First-principles data

Within TASK, a Ge DB (Ge_2Si back-bonded) near SiO2/relaxed Si0.25Ge0.75(001) (located in Si0.25Ge0.75, interface 2 at a distance of 0.5 Å) (remark: one site in one model; the same calculation in HSE06 failed its lab check on Si and SiC) is found to have a 0/-1 trap level above the Si0.25Ge0.75 valence band edge of 0.22 eV.